NbSnS2Se2 (P-3m1) / HSE06 / electronic density of states near the Fermi level (within about 0.2 eV): 0.275 states/eV per atom
Ir7Al3 (C2/m), (010)-plane biaxial strain: +2% / MS-PBEl / electronic density of states near the Fermi level (within about 0.2 eV): 0.603 states/eV per atom